{"compound": "chalcopyrite ZnGeP2", "system": "ε_biax = -0.5% in the (110) plane", "method": "SevenNet-0 (machine-learned potential)", "lowest zone-centre optic mode frequency (negative when imaginary) [cm⁻¹]": 88.44}
{"compound": "Cu3Pt2", "space_group": "R-3m, rhombohedral", "system": "ε_biax = +2.4% in the (0001) plane", "method": "DFT-r2SCAN", "remark": "without LO-TO splitting", "ω_max(Γ) [cm⁻¹]": 250}
{"compound": "ordered Hg0.25Zn0.75Se0.75Te0.25", "space_group": "Pmm2, orthorhombic", "method": "DFT-r2SCAN", "ΔHf [eV per atom]": -0.6}
{"compound": "Y2PtAl3", "space_group": "R-3m", "method": "DFT-PBEsol", "remark": "without LO-TO splitting", "ω_max(Γ) [cm⁻¹]": 377}